{"compound": "S4TaZr", "space_group": "P2/m", "method": "rev-vdW-DF2", "calculated band gap [eV]": 0.0}
{"compound": "ordered Cd0.5Hg0.5Se0.5Te0.5", "space_group": "Pmm2", "system": "-1% isotropic strain within the (001) plane", "method": "PET-OMat-S (machine-learned potential)", "volume [Å³ per atom]": 33}
{"compound": "ordered Hf0.75Ti0.25N", "space_group": "P21/m", "system": "+2.4% isotropic strain within the (100) plane", "method": "PET-OMat-S (machine-learned potential)", "energy relative to the unstrained cell [meV/atom]": 18.59, "mean in-plane stress, positive in tension [GPa]": 10.71}
{"compound": "strontium aluminum niobate", "space_group": "P4/mmm", "system": "+0.75% uniaxial strain parallel to [100]", "method": "GGA-PBE", "volume [Å³ per atom]": 12}